Q: What does hybrid DFT (HSE06) give for the nitrogen–tin complex (N_Si–Sn_Si) in diamond cubic Si (charge 0, spin 1/2, about C3v symmetry, nucleus: Si with 4 Si at 2.34 to 2.36 Å, 3.94 Å from the atom with the most spin, mean of 3 alike)?
A: The Voronoi spin population of the atom is 0.026 electrons, the site-projected net spin of s character (PAW sphere) is 0.002 electrons, the PAW-sphere p spin population of the atom is 0.005 electrons and the d contribution to the site's PAW-sphere spin magnetisation is 0.002 electrons.